{"compound": "a free-standing (110) film of 2 cation layers cut from tetragonal (P42/nmc) ZrO2", "system": "indexed on a 3.6 × 3.6 × 5.2 Å cell, bare, held to its symmetry", "method": "r²SCAN+rVV10", "remark": "not checked against measurements; keeps its phase only while its symmetry is held", "mean cation Bader charge Q_B in cation layer 1 from the surface, averaged over the upper and lower faces [e]": 2.56}
{"compound": "ZrSiO₄ (amorphous)", "system": "one He atom, solute at rest in its lowest-energy site in one amorphous cell, centred 2.53 Å from the nearest atom of the solute-free host, minimum solute–host separation r(He–O) = 2.56 Å", "method": "r²SCAN+rVV10", "remark": "a learned potential made the glass", "highest harmonic frequency of the guest (host atoms fixed) [cm^-1]": 270, "2nd highest harmonic vibrational wavenumber of the guest in the rigid glass [cm^-1]": 190, "3rd largest harmonic wavenumber of the guest species with the host immobilized [cm^-1]": 130}
{"compound": "Nb₂O₅ (amorphous)", "system": "reaction Nb-O + H2O → Nb-OH + H-O of one molecule with one Nb-O bond, min. found across such bonds", "method": "r²SCAN+rVV10", "remark": "this method missed its lab check on reaction energies; a learned potential made the glass; the search is unsure in glasses with a metal; the attacked bond doesn't fully break", "net reaction energy E_rxn (reference: molecule in vacuum and empty glass matrix, negative values favorable) [eV]": -1.40}
{"compound": "O vacancy near the amorphous HfO₂/amorphous InGaZn₄O₇ interface", "system": "2.9 Å into the amorphous InGaZn4O7 from interface 2, total charge +2, reaction: H in the O vacancy + H on a nearby anion → the vacancy + H2", "method": "HISS + transition-state theory with a kT/h prefactor", "remark": "one path at one site in one model; the reactants have a lower arrangement; not checked against measurements", "log10 of the ZPE-corrected forward rate constant in s⁻¹ at 125 °C": 2.6, "log10 of the ZPE-corrected forward rate constant in s⁻¹ at 400 °C": 7.0}
{"compound": "PSG with a cation fraction P/(P + Si) of 1/9 (model Si₃₂P₄O₇₄)", "system": "reaction P=O + H2O → P(OH)-OH of one molecule with one P=O bond, reaction at one representative 1.45 Å bond, the attacked phosphorus lying 1.45, 1.57, 1.57 and 1.58 Å from its four bonded O atoms, the double-bonded oxygen joined to 1 P", "method": "PBE0-D3(BJ) on r²SCAN+rVV10 geometries", "remark": "barely checked against measurements; the glass is a bond-switching model; probably about 0.2 eV too low, to judge by coupled cluster on molecules", "TS energy (relative to the isolated molecule and bare glass) [eV]": 1.23, "ΔE‡ relative to the molecule's lowest minimum beside the bond [eV]": 1.63}
{"compound": "α-AlF3(01-12) at its fivefold site", "system": "reaction Al(SCH3)* + 2 F* → Al vacancy + AlF2(SCH3)(g) at a top Al atom (originally bonded to 5 F), 1.92 nm² cell", "method": "ωB97M-V//r²SCAN+rVV10", "remark": "not checked against measurements", "energy required for desorption of the etch product [eV]": 5.49}
{"compound": "amorphous In2O3", "system": "O atom (bonded to 3 In; 3.96 Å from the defect) at interstitial H (charge -1; as H on metal; nearest metals In at 2.0 Å, In at 2.0 Å, In at 2.6 Å, In at 2.8 Å and In at 3.4 Å)", "method": "DFT (r2SCAN)", "remark": "not checked against measurements; a learned potential made the glass; usually not the lowest form at this charge; without the cell's charged background, about 0.2 eV higher per unit of positive charge; with the core hole its sign may differ", "O 1s BE shift (initial state only) vs. mean O BE of the defect-free film [eV]": -0.47, "O 1s BE shift (initial state only, same atom, defective minus pristine) [eV]": 0.02}
{"compound": "4H-silicon carbide", "system": "Li in an interstitial position (Liᵢ), optimal growth conditions for doping, Li at -0.17 eV on a chemical-potential scale where the pure element is 0", "method": "r²SCAN with HSE06 band edges", "remark": "a lower state may be missing; not checked against measurements", "formation energy (charge +1, Fermi level at VBM) [eV]": -0.19, "defect formation energy with E_F halfway between the VBM and CBM [eV]": 1.38}
{"compound": "SiBrI₂ adsorbed on the Si-terminated Mo₃Si(110) surface", "method": "r²SCAN+rVV10//rev-vdW-DF2", "remark": "the same calculation in rev-vdW-DF2 missed its lab check", "formation energy ΔE_f with respect to gaseous HBr, SiH₄, HI and H₂ [eV]": -4.33}
{"compound": "TiI₂* → TiI* + I* on C49 TiSi₂(021) (Si-terminated, a < c < b setting)", "method": "r²SCAN+rVV10//rev-vdW-DF2", "remark": "the same calculation in rev-vdW-DF2 missed its lab check", "E_a from the adsorbed reactant [eV]": 0.45}
{"compound": "reaction cyclo[CH(Si)CHCHCHCH]* → (Cp)* + Si* on Si-terminated NiSi2(111)", "method": "harmonic transition-state theory on rev-vdW-DF2", "remark": "this method missed its lab check on barriers", "log10 of the forward rate constant in s⁻¹ at 200 °C": 5.5, "log10 of the forward rate constant in s⁻¹ at 300 °C": 7.1, "log10 of the forward rate constant in s⁻¹ at 400 °C": 8.2, "log10 of the backward rate constant in site⁻¹ s⁻¹ at 300 °C and unit coverages": 3.8}
{"compound": "GeSi3", "space_group": "P-4m2", "system": "Au on Si's site, an ordered alloy, on the 2g site with 2 Si + 2 Ge neighbours at a mean 2.38 Å", "method": "r²SCAN with HSE06 band edges", "remark": "this method missed its lab check on levels", "zero-phonon line for electron capture in charge state +1 [eV]": 0.64, "Franck–Condon relaxation energy on electron trapping by the +1 charge state [eV]": 0.07, "PL band width W(300 K) for electron capture by the +1 state [eV]": 0.15}
{"compound": "two-atom system of uncharged Ar and Cr in free space", "system": "lowest electronic state found, interaction energy divided by the bare nuclear Coulomb repulsion", "method": "scalar-relativistic r²SCAN", "remark": "not checked against measurements", "screening function at r = 3 Å": 3.01e-05}
{"compound": "elementary step H₂* → 2H* on Rh(111) with an O precoverage of 7.9 × 10¹⁴ atoms/cm²", "system": "A = 1.01 nm²", "method": "rev-vdW-DF2", "remark": "not checked against measurements; the search may have missed a lower arrangement of the layer", "reaction energy relative to isolated adsorbed species, without coadsorbate interactions [eV]": -0.32}
{"compound": "gaseous TaH2F2⁻", "system": "singlet, anion of: difluorodihydridotantalum", "method": "ωB97X-D3(BJ)", "remark": "a ground state's spin is unsure", "central atom–ligand distance d(Ta–H) [Å]": 1.818, "central atom–ligand distance d(Ta–F) [Å]": 1.917, "∠F–Ta–F [°]": 167, "min ∠F-Ta-H [°]": 92, "maximum F–Ta–H valence angle [°]": 93, "∠H–Ta–H [°]": 134}
{"compound": "F at an interstitial site in amorphous Ga-Zn oxide (Ga:Zn = 2:1 at. ratio)", "system": "site of a twofold-coordinated fluoride anion at charge -1, F–Ga and F–Zn distances of 1.83 and 2.28 Å respectively, Fermi energy at the conduction band edge, with respect to ½F₂", "method": "HSE06 (relaxed in HSE06)", "remark": "a learned potential made the glass; not checked against measurements; one site in one model", "E_f (q = -1) [eV]": -3.80}
{"compound": "SiPh(OMe)3 adsorbed on amorphous SiO2 with 4.1 F per nm²", "system": "coverage 0.69 per nm², intact", "method": "r²SCAN+rVV10", "remark": "one small patch, and a learned potential made the glass; the surface is metastable, as it has a lower form", "shortest adsorbate-surface O(ads)···Si(surf) contact (non-bonded) [Å]": 3.18}
{"compound": "O-precovered Ru(0001) (0.25 ML, hcp sites, 2×2)", "system": "C atom (bonded to 2 H, O and C) of intact adsorbed BuOH, at a coverage of 0.99/nm²", "method": "RPBE ΔSCF on r²SCAN+rVV10 geometries", "remark": "not checked against measurements", "core-level C 1s binding-energy shift (relative to C bonded to 2 H, O and C in gaseous BuOH, after adding the adsorbate-free surface's work function) [eV]": -0.81}
{"compound": "*Mo(PF)F₂ → *Mo(PF)F + *F over Mo(110)", "method": "r²SCAN+rVV10//rev-vdW-DF2", "remark": "this method puts whole depositions too far uphill", "reaction energy relative to isolated adsorbed species, without coadsorbate interactions [eV]": -0.34}
{"compound": "an O vacancy with added F near the interface of amorphous HfO2 on monolayer MoS2", "system": "1.1 Å into the amorphous HfO2 from interface 1", "method": "r²SCAN+rVV10", "remark": "one site in one model; the defect moves or rebonds away from this site; a lower structure may be missing; not checked against measurements", "passivation reaction energy (negative if exothermic) exchanging atoms with F2 molecules (Fermi level at mid-gap of monolayer MoS2) [eV]": -3.85, "passivation reaction energy (negative if exothermic) from HF, releasing 1/2 H2 (Fermi level at mid-gap of monolayer MoS2) [eV]": -1.03}
{"compound": "gas-phase protolysis Ni(CH2CHCH2)Cp + N2H4 → Ni(CH2CHCH2)(NH2NH) + CpH", "method": "PBE0-D3(BJ)//ωB97X-D3(BJ)", "remark": "the same calculation in ωB97M-V missed its lab check on transition metals' reaction enthalpies", "H(products) − H(reactants) at 298 K [kJ/mol]": 79.2}
{"compound": "gaseous 1-C4H8", "system": "name: 1-butene", "method": "ωB97X-D3(BJ)", "ZPE [eV]": 2.980}
{"compound": "monoclinic (P21/c) ZrO2 with Y on 12.5% of the cation sites and compensating vacancies on 3.12% of the O sites, with the dopants filling adjacent cation planes in turn, normal to the polar phase's a axis", "system": "supercell of Zr₂₈Y₄O₆₂, σ_ij = 0 for all components", "method": "DFT (PBEsol)", "one third of the trace of the static dielectric tensor at fixed strain": 19.9, "tr(ε_∞)/3": 5.10, "lowest principal low-frequency permittivity at constant strain, electronic plus ionic": 16.7, "intermediate principal static dielectric constant (strain-clamped)": 20.7, "ε_max^S (static, largest principal value)": 22.2}
{"compound": "the reaction SiClI* → SiI* + Cl* on Si-terminated TiSi(210) (axes b < c < a)", "method": "optB88-vdW//rev-vdW-DF2", "remark": "the same calculation in rev-vdW-DF2 missed its lab check", "E_a from the adsorbed reactant [eV]": 0.16}
{"compound": "monoclinic (P21/c) Hf0.5Zr0.5O2", "system": "clamped to the polar phase's (101) plane at -2% biaxial strain, in its own lowest orientation, one quasi-random Hf16Zr16O64 cell", "method": "r²SCAN+rVV10", "remark": "not checked against measurements; the monoclinic phase is strongly distorted", "one third of the trace of the static dielectric tensor at fixed strain": 28.8, "static permittivity normal to the film (at fixed strain, with its long axis at about 45° to the film's normal, its twofold axis in the film's plane and the normal within its acute angle)": 23.1, "tr(ε_∞)/3": 4.71, "lowest principal low-frequency permittivity at constant strain, electronic plus ionic": 16.4, "intermediate principal static dielectric constant (strain-clamped)": 23.8, "ε_max^S (static, largest principal value)": 46.1}
{"compound": "indium gallium oxide (amorphous, 1 In per 1 Ga)", "system": "O atom (neighbours Ga at 1.90 Å (which has 5 O), In at 2.10 Å (6 O), In at 2.13 Å (5 O), Ga at 2.24 Å (5 O); 3.43 Å from the defect) at an O vacancy holding one H (charge +1; as H on metal; the missing O was bonded to 1 In and 2 Ga; nearest metals Ga at 1.8 Å, In at 2.0 Å, Ga at 2.7 Å, Ga at 3.0 Å and In at 3.2 Å)", "method": "DFT (r2SCAN)", "remark": "such values missed their lab check; a learned potential made the glass", "¹⁷O C_Q [MHz]": 2.66, "asymmetry η_Q of the quadrupole coupling tensor": 0.73}
{"compound": "two-atom system of uncharged Tl and Bi in free space", "system": "lowest electronic state found, relative to the separated-atom limit", "method": "scalar-relativistic r²SCAN", "remark": "not checked against measurements; lacks spin-orbit coupling, which matters here", "pair interaction energy at an interatomic distance of 2 Å [eV]": 5.261, "pair interaction energy at an interatomic distance of 2.2 Å [eV]": 1.639, "pair interaction energy at an interatomic distance of 2.4 Å [eV]": -0.256, "pair interaction energy at an interatomic distance of 2.6 Å [eV]": -1.026}
{"compound": "amorphous In-Ga-Zn oxide (In:Ga:Zn = 2:1:1)", "system": "H atom (neighbours Zn at 1.63 Å (which has 3 O), In at 2.09 Å (5 O); nearest O at 2.24 and 2.50 Å; H at 1.94 Å) with the most spin in its sphere at an O vacancy holding two H (charge +1; as two H on metals; the missing O was bonded to 1 In, 1 Ga and 1 Zn; nearest metals Zn at 1.7 Å, Ga at 2.0 Å, In at 2.3 Å, Ga at 2.8 Å and Zn at 3.6 Å)", "method": "LAK on r²SCAN geometries", "remark": "a learned potential made the glass; the structure isn't a minimum in HSE06; this form is never the stable one in HSE06", "A_iso(¹H) [MHz]": 645, "smallest-magnitude principal value of the ¹H hyperfine tensor [MHz]": 639, "¹H hyperfine interaction along the principal axis of second-strongest coupling [MHz]": 647, "¹H HFCC (largest-magnitude principal component) [MHz]": 648}
{"compound": "gaseous CF2ClCF2", "method": "ωB97M-V//ωB97X-D3(BJ)", "remark": "not checked against measurements", "IE_ad [eV]": 8.85}
{"compound": "hexagonal lanthanum(III) oxide", "system": "Ge substituting for La (Ge_La), charge -1, atom: O with 1 Ge at 1.91 Å and 3 La at 2.48 to 2.62 Å, 1.9 Å from the defect", "method": "HSE06 ΔSCF on r²SCAN geometries", "remark": "such values missed their lab check", "O 1s binding energy shift with respect to the corresponding site in the pristine bulk [eV]": 0.36, "O 1s binding energy minus its site-averaged value in the defect-free lattice [eV]": 0.49}
{"compound": "gaseous Zr(NEtMe)4", "system": "name: tetrakis(ethylmethylamido)zirconium (TEMAZ)", "method": "ωB97M-V without VV10//ωB97X-D3(BJ)", "dipole moment [D]": 0.13}
{"compound": "gas-phase dissociative ionization e⁻ + Zn(CH2SiMe3)Cl → Zn(CH2SiMe3) + Cl⁺ + 2 e⁻", "method": "B2GP-PLYP-D3(BJ)//ωB97X-D3(BJ)", "remark": "not checked against measurements", "thermochemical threshold E_th(0 K) [eV]": 17.50}